At the PBE0-D3(BJ) on r²SCAN+rVV10 geometries level, one He atom in vitreous Ta3N5 (at one cell's lowest site, centred 2.82 Å from the nearest atom of the undisturbed glass, closest contact He to N 2.84 Å) (remark: not checked against measurements; a learned potential made the glass) shows an incorporation energy E_inc (free-gas reference, negative means bound) of -0.02 eV.
At the PBEsol on r²SCAN geometries level, interstitial Rh in Mo3Si [Pm-3n] (remark: not checked against measurements) shows an E_sol(Rh) vs. bulk Rh of 5.98 eV.
According to RPBE on r²SCAN geometries, a Bi atom occupying a Si lattice site in pentatitanium trisilicide [P63/mcm] (rich limits set by the pure elements or spontaneous vacancies, ignoring other compounds) (remark: not checked against measurements) has a dissolution energy of Bi from bulk Bi (Ti-rich) of 0.36 eV and a dissolution energy of Bi from bulk Bi (Si-rich) of 2.36 eV.
According to PBEsol on r²SCAN geometries, an In atom occupying a N lattice site in tantalum mononitride [P-62m] (rich limits set by the pure elements or spontaneous vacancies, ignoring other compounds) (remark: not checked against measurements; may not be converged with the cell's size) has a dissolution energy of In from bulk In (Ta-rich) of 9.03 eV and a dissolution energy of In from bulk In (N-rich) of 11.71 eV.
At the RPBE on r²SCAN geometries level, an extra Bi atom in amorphous Ni50Ta50 (relaxed from the largest voids, mean over sites) (remark: not checked against measurements; a learned potential made the glass) shows an E_sol vs. bulk Bi of 2.45 eV and a dissolution energy at the saddle point of the lowest-barrier hop, relative to bulk Bi of 3.93 eV.
According to PBEsol on rescaled r²SCAN geometries, F trapped at a vacancy of N in Ti2CN [I41/amd] (F next to 6 Ti, including the vacancy's formation, F taken from F2 gas, removed N referred to the pure element) (remark: not checked against measurements) has a solution energy without ZPE correction of -0.79 eV and a zero-point-corrected dissolution energy (zero-point term from r²SCAN) of -0.78 eV.
According to rev-vdW-DF2 on r²SCAN+rVV10 geometries, one He atom in vitreous Na2Si2O5 (at one cell's lowest site, centred 2.71 Å from the nearest atom of the undisturbed glass, closest contact He to Na 2.72 Å) (remark: not checked against measurements; a learned potential made the glass) has an incorporation energy E_inc (free-gas reference, negative means bound) of -0.03 eV.
According to r²SCAN+rVV10 on r²SCAN geometries, an Sn atom inserted into amorphous La2O3 (charge +3, Fermi level at mid-gap, mean over cells' lowest sites) (remark: not checked against measurements; a learned potential made the glass; an electronic state is unsure; the glass settled further in some cells) has an E_sol vs. bulk Sn of 0.25 eV and a solution energy relative to an isolated Sn atom of -3.14 eV.
According to optB86b-vdW on r²SCAN geometries, a Na atom occupying a Hf lattice site in hafnium monocarbide [Fm-3m] (remark: not checked against measurements) has a solution energy of Na relative to bulk Na and bulk Hf of 7.21 eV.
At the r²SCAN+rVV10 on r²SCAN geometries level, an isolated Mg atom dissolved interstitially in a-C:H (H atomic fraction 36%) (charge +1, Fermi level at mid-gap, mean over cells' lowest sites) (remark: not checked against measurements; the glass is a bond-switching model; charge or spin leaves the guest in some cells) shows an E_sol vs. bulk Mg of 1.49 eV and a solution energy relative to an isolated Mg atom of -0.33 eV.
According to r2SCAN, an P atom inserted into amorphous Ti35Al15N50 (relaxed from the largest voids, mean over sites) (remark: not checked against measurements; a learned potential made the glass) has an E_sol vs. bulk P of -0.06 eV.
At the RPBE on r²SCAN geometries level, a K atom occupying a Si lattice site in titanium silicocarbide [P63/mmc] (remark: not checked against measurements) shows a solution energy of K relative to bulk K and bulk Si of 4.74 eV.